First-principles data

[r2SCAN ΔSCF] monoclinic HfO2 (P21/c), S on O's site next to interstitial H, charge +3, on the O site with 3 Hf at 2.04 to 2.14 Å, atom: Hf with 6 O at 2.02 to 2.30 Å and 1 S at 2.50 Å, 2.3 Å from the defect (remark: such values missed their lab check, which had only other elements; the frozen core may make Hf's shifts 10 to 20% too large): core-level Hf 4f binding-energy shift (relative to the perfect crystal) = 0.63 eV, initial-state part of the Hf 4f shift (relative to the perfect crystal) = 0.76 eV, final-state (screening) part of the Hf 4f shift (relative to the perfect crystal) = -0.13 eV
[r2SCAN+rVV10] Ge(100)-(2×1), with one Br on each dimer atom, etch step (*Ge)2(*GeBr)GeBr + H2O(g) → (*Ge)2GeBr(OH) + *GeHBr (H2O breaking the Ge-Ge dimer bond), 1.28 nm² cell (remark: this method missed its lab check on barriers): activation barrier (from the adsorbed state) = 1.81 eV, transition-state energy (relative to the separated reactants) = 1.29 eV, reverse barrier = 0.27 eV, overall barrier (largest rise from any state to a later one) = 1.81 eV
[BEEF-vdW on rescaled rev-vdW-DF2 geometries] Si_ad on the (10-11) face of Ru, silicon in the energetically favored site, area density 1.5 nm⁻² (remark: the same calculation in rev-vdW-DF2 missed its lab check on pure metals): adsorption energy (Si taken from solid Si, negative if exothermic) = -1.66 eV
[r2SCAN molecular dynamics] bare a-InGaZnO4, one impact of a neutral 5 eV F atom, incidence along the normal, b = 1.69 Å to O at the top and b = 0.10 Å to In at depth 1.2 Å below the top, aimed 0.1 Å from the highest In atom, slab at 0 K, depths referenced to the host's highest atom, positive below, negative above (remark: the total energy wasn't well conserved; one trajectory, not a mean; a learned potential made the glass): gain in potential energy (at 56.4 fs) = 1.82 eV, gain in potential energy (at 74.4 fs) = 2.61 eV, gain in potential energy (at 115 fs) = 2.39 eV, gain in potential energy (at 155.7 fs) = 2.66 eV
[DFT-r2SCAN] molybdenum mononitride (MoN) (No. 62), point defect C_i, other low-lying configuration, C substitutes for a kicked-out N, 1 N nearest neighbours, distorted N sublattice, 0.52 Å off the nearest ideal N site: shortest C-N distance = 1.32 Å
[r2SCAN+rVV10] hydroxylated (101) face of α-cristobalite SiO2 with 4.9 OH nm⁻² present as single silanols, band of the bend of OH bonded to Si (mixed with the Si-O stretch of OH bonded to Si; motion of the slab's own bonds; the lower in wavenumber of 2 such; one mode per cell) at the reacting site before the step O-SiMe3* + [AlMe2(OiPr)]2 → O-Al2Me3(OiPr)2* + SiMe4 (earlier: SiMe3(NMe2) binds at O-H and loses NMe2 as HNMe2), A_cell = 1.6 nm²: share of the named motion in the band = 38 %
[DFT-PBEsol] pristine Mo(110), band of the rock of CH3 bonded to three Mo (mixed with the symmetric Mo-C stretch of CH3 bonded to three Mo; the lower in wavenumber of 2 such; one mode per cell) at the reacting site after the step GaMe3 → GaMe2* + Me*, A_cell = 1.1 nm² (remark: not checked against measurements; the product may have lower forms): infrared intensity (per cell, field normal to the surface) = 0.2 km/mol
[r2SCAN+rVV10] Mn monomer on Pt(100): distance to the nearest Pt atom (at the easiest hop's saddle) = 2.43 Å, height above the clean surface's outermost atom (at the easiest hop's saddle) = 1.95 Å, Bader charge (at the easiest hop's saddle) = 0.90 e, magnitude of its Hirshfeld spin moment (at the easiest hop's saddle) = 4.66 μB
[DFT-HSE06] corundum (alumina), (Ge_Al + La_Al) complex, charge +2, spin 1/2, about C1 symmetry, nucleus: Al with 6 O at 1.78 to 2.03 Å, 1.99 Å from the atom with the most spin (remark: the isotropic part lacks core polarization): principal ²⁷Al hyperfine value (smallest in size) = -11.7 MHz, principal ²⁷Al hyperfine value (middle in size) = -13.2 MHz, principal ²⁷Al hyperfine value (largest in size) = -14.1 MHz
[DFT-r2SCAN] amorphous In-Ga-Zn oxide (In:Ga:Zn = 2:3:1), O atom (bonded to 2 In and 1 Ga; 3.86 Å from the defect) at an O vacancy holding two H (charge 0; as two H on metals; the missing O was bonded to 1 In and 2 Ga; nearest metals Ga at 1.8 Å, In at 2.2 Å, Ga at 2.4 Å, Ga at 3.4 Å and Ga at 3.8 Å) (remark: such values missed their lab check; a learned potential made the glass): quadrupole coupling C_Q of ¹⁷O = 4.90 MHz, field-gradient asymmetry η = 0.51
[DFT-r2SCAN] Sn at the Σ3 symmetric tilt boundary with (111) boundary plane and [1-10] tilt axis in fcc Ir, 0.77 nm² per solute atom (remark: only its sign was checked against measurements): Rice-Wang change in the work of separation per solute atom (negative if embrittling) (solute at its most stable site on either fracture surface) = -1.99 eV, change in the work of separation per area (solute at its most stable site on either fracture surface) = -0.42 J/m²
[BEEF-vdW on rescaled rev-vdW-DF2 geometries] surface-bound B atom on a slab of NiSi(010) with Ni and Si in the top layer, in the b < a < c setting, B surface density 1.7 atoms/nm², global-minimum site (remark: the same calculation in rev-vdW-DF2 missed its lab check on pure metals): adsorption energy (B taken from gaseous BH3 minus 3/2 H2, negative if exothermic) = -0.28 eV